Calculated properties

Compound  Symmetry  System  Theory  Result
trigonal Y2AgAu3  P-3m1, No. 164  -  DFT-r2SCAN  computed band gap with spin-orbit coupling 0.00 eV
orthorhombic Sc6Pt5Zn  Immm, No. 71  -  DFT-r2SCAN  resistivity times mean free path along worst axis 18.3 ×10⁻¹⁶ Ω m²
monoclinic Cu2HgI2Cl2  P2, No. 3  -  r²SCAN+rVV10  computed band gap 0.5 eV
monoclinic Sc2Zr3Fe2  C2/m, No. 12  -  DFT-r2SCAN  mean Bader charge (Sc) 1.28 e; mean Bader charge (Zr) 0.56 e; mean Bader charge (Fe) -2.12 e
orthorhombic TiMnCo  Imma, No. 74  -  DFT-r2SCAN  volume 14 Å³ per atom
cubic Laves phase ytterbium dialuminide  -  -  DFT-r2SCAN  elastic constant (C11) 149 GPa; elastic constant (C12) 32.4 GPa; elastic constant (C44) 54.5 GPa
tetragonal LuPd5As  P4/mmm, No. 123  -  DFT-r2SCAN  mean Bader charge (Lu) 1.70 e; mean Bader charge (Pd) -0.36 e; mean Bader charge (As) 0.13 e
tetragonal LaPdGa3  I-4m2, No. 119  -  DFT-r2SCAN  energy of formation -0.8 eV per atom
tetragonal Pr2MoC2  P42/mnm, No. 136  -  DFT-r2SCAN  mean interband ε2 from 800 to 2500 nm 33
monoclinic Sr3YFe2O8  Cm, No. 8  -  r²SCAN+U  hole mass (along b) 2.2 m_e; hole mass (at 9° from the normal to the bc plane) 3.5 m_e; hole mass (at 9° from c) 5.0 m_e
stibiotantalite (TaSbO4)  -  121Sb Mössbauer parameters  DFT-r2SCAN  isomer shift against InSb (Sb) -5.44 mm/s; quadrupole coupling (Sb) 14.97 mm/s; field gradient Vzz (Sb) -34.1 ×10²¹ V/m²; field gradient's asymmetry (Sb) 0.27
orthorhombic titanium oxyfluoride  C2221, No. 20  -  r²SCAN+rVV10  computed least direct gap slope with log volume -1.08 eV; hydrostatic bulk modulus 48.9 GPa